Simulation summary

Calculations on VRuP (P-62m) with r2SCAN yield a rigidity modulus of 120 GPa and a modulus of elasticity in tension of 304 GPa.

With r2SCAN, we obtain for SrB4O7 (Cm) a rigidity modulus of 70 GPa and a modulus of elasticity in tension of 173 GPa.